Calculated properties

electron-attachment-induced dissociation of gaseous TaCl3(OH) into Cl and isomerized TaCl2(OH)⁻ by ωB97M-V//ωB97X-D3(BJ) (remark: not checked against measurements) → thermochemical reaction threshold ΔE(0 K) 3.33 eV